Hf2RuBi2 in I4/mmm | r2SCAN | net spin moment 0.00 μ_B/atom
Ti2Mo2MnAlSi2 in I4/m | r2SCAN | net spin moment 0.00 μ_B/atom
Te6S3O20 in Pmn21 | r²SCAN+D4 | net spin moment 0.00 μ_B/atom
beta-Zn3(PO4)2 | HSEsol | net spin moment 0.00 μ_B/atom
CsSrRu4As4 in P4/nmm | r2SCAN | net spin moment 0.00 μ_B/atom
Zn4Se3F2 in I41/amd | r²SCAN+rVV10 | net spin moment 0.00 μ_B/atom
ordered Mg0.6Zn0.4O in I4/mmm | r2SCAN | net spin moment 0.00 μ_B/atom
SrZr2N3 in P63mc | r2SCAN (remark: the magnetic order is undecided) | net spin moment 0.08 μ_B/atom